At the SevenNet-l3i5+D3(BJ) (machine-learned potential) level, hafnium(IV) oxide (HfO2) (P42/nmc, #137) shows a total-energy difference E − E_P21/c of 46.05 meV/atom.